{"formula": "CH4N2Se", "sg": "P2_1/c", "case": "on the lattice of CH4N2S", "xc": "HSE06+D3", "mean nearest-neighbour distance [Å]": 1.159, "average first-shell bond length around the Se site [Å]": 1.779}
{"formula": "Al1 As4 Ga5 Sb2", "sg": "P3m1", "case": "-1.2% biaxial strain in the (0001) plane", "xc": "N12", "E(ε) − E(0) [meV/atom]": 3.607, "half-trace of the in-plane stress tensor (compression negative) [GPa]": -1.829}
{"formula": "Pt3 Sn1 Te8", "sg": "C2/m", "xc": "r2SCAN", "remark": "doubtful: it includes the strain energy of another functional's geometry", "energy per atom referenced to the P-3m1 atomic arrangement [meV/atom]": 10.11}
{"formula": "YAG (Y3Al5O12)", "sg": "Ia-3d", "xc": "PBEsol", "lowest zone-centre optic mode frequency (negative when imaginary) [cm⁻¹]": 116.9}
{"formula": "C8H18N2S4", "sg": "C2/m", "xc": "r2SCAN+D3(BJ)", "calculated smallest direct gap [eV]": 2.274}
{"formula": "Kr", "sg": "Fm-3m", "xc": "LDA", "me* [m_0]": 0.39, "expt.": "Kr (solid, Fm-3m): electron mass = 0.5 m_e (from Wannier series of methyl iodide impurity, impurity absorption spectra)"}
{"formula": "UCuSb", "sg": "P63/mmc", "xc": "PBEsol+SOC", "maximum local spin moment [μB]": 2.006, "maximum absolute site-resolved orbital moment m_orb [μB]": 0.968}
{"formula": "Sn3PbO8", "sg": "Pm", "case": "+2% biaxial strain in the (001) plane", "xc": "PBEsol", "average volume per atom [Å3/atom]": 12}